Simulation summary

formula	space group	system	theory	result
CdBeO2	I-42d	+2% strain applied along the [100] axis	PBEsol	energy relative to the unstrained cell 1.716 meV/atom; uniaxial stress, positive in tension 2.738 GPa
GaInSe2Te	Cm	(001) in-plane biaxial strain of -2.25%, no out-of-plane cell relaxation	optPBE-vdW	lowest optical phonon at the zone centre (negative if imaginary) 11.32 cm⁻¹